ScGaBi2O6 in R3 | PBEsol (remark: doubtful: it includes the strain energy of another functional's geometry) | energy of mixing ΔE_mix (reference states: ScBiO3 and GaBiO3, both in space group R3c) -1.038 meV per atom